compound  space group  theory  result
Mg2NiIr  Fm-3m  r2SCAN  mean Bader basin volume (Mg) 5.0 Å³; mean Bader basin volume (Ni) 17.6 Å³; mean Bader basin volume (Ir) 29.3 Å³
hexagonal GdCuPb  P63mc, No. 186  r2SCAN  mean Bader basin volume (Gd) 19.0 Å³; mean Bader basin volume (Cu) 18.6 Å³; mean Bader basin volume (Pb) 30.9 Å³
monoclinic Rb2InI3  C2/m, No. 12  r2SCAN+rVV10  mean Bader basin volume (Rb) 30.4 Å³; mean Bader basin volume (In) 34.1 Å³; mean Bader basin volume (I) 59.9 Å³
tetragonal Mg7Au2In  I4/mmm, No. 139  r2SCAN  mean Bader basin volume (Mg) 8.2 Å³; mean Bader basin volume (Au) 53.0 Å³; mean Bader basin volume (In) 54.1 Å³
trigonal La3P2Te  P-3m1, No. 164  r2SCAN+rVV10  mean Bader basin volume (La) 23.1 Å³; mean Bader basin volume (P) 33.0 Å³; mean Bader basin volume (Te) 41.9 Å³
monoclinic Zr4CoNiP2  Pm, No. 6  r2SCAN  mean Bader basin volume (Zr) 14.5 Å³; mean Bader basin volume (Co) 17.6 Å³; mean Bader basin volume (Ni) 17.5 Å³; mean Bader basin volume (P) 20.1 Å³
trigonal EuCrTeO6  P-31c, No. 163  r2SCAN  mean Bader basin volume (Eu) 16.3 Å³; mean Bader basin volume (Cr) 7.4 Å³; mean Bader basin volume (Te) 8.5 Å³; mean Bader basin volume (O) 13.8 Å³
orthorhombic LaCu2Al4Si  Pmm2, No. 25  r2SCAN  mean Bader basin volume (La) 22.0 Å³; mean Bader basin volume (Cu) 21.0 Å³; mean Bader basin volume (Al) 14.5 Å³; mean Bader basin volume (Si) 19.8 Å³
Sc2Rh5BeB2  P4/mbm  r2SCAN  mean Bader basin volume (Sc) 9.5 Å³; mean Bader basin volume (Rh) 17.6 Å³; mean Bader basin volume (Be) 3.4 Å³; mean Bader basin volume (B) 7.3 Å³
orthorhombic CaMg2Zn6  Immm, No. 71  r2SCAN  mean Bader basin volume (Ca) 13.8 Å³; mean Bader basin volume (Mg) 6.7 Å³; mean Bader basin volume (Zn) 23.0 Å³
monoclinic VTeSe  C2/m, No. 12  r2SCAN+rVV10  mean Bader basin volume (V) 10.5 Å³; mean Bader basin volume (Te) 33.0 Å³; mean Bader basin volume (Se) 27.7 Å³
Hf4Rh7Si6  Im-3m  r2SCAN  mean Bader basin volume (Hf) 12.7 Å³; mean Bader basin volume (Rh) 17.4 Å³; mean Bader basin volume (Si) 13.9 Å³
monoclinic C11H16O8  P21, No. 4  r2SCAN+rVV10  mean Bader basin volume (C) 7.1 Å³; mean Bader basin volume (H) 4.9 Å³; mean Bader basin volume (O) 15.3 Å³
Ca3FeN3  Cmcm  r2SCAN  mean Bader basin volume (Ca) 12.9 Å³; mean Bader basin volume (Fe) 15.8 Å³; mean Bader basin volume (N) 17.3 Å³
monoclinic Ba2PbUS6  C2/m, No. 12  r2SCAN+rVV10  mean Bader basin volume (Ba) 28.6 Å³; mean Bader basin volume (Pb) 22.6 Å³; mean Bader basin volume (U) 17.1 Å³; mean Bader basin volume (S) 30.8 Å³
Sc4AuAl3  P4/mmm  r2SCAN  mean Bader basin volume (Sc) 12.2 Å³; mean Bader basin volume (Au) 28.5 Å³; mean Bader basin volume (Al) 25.8 Å³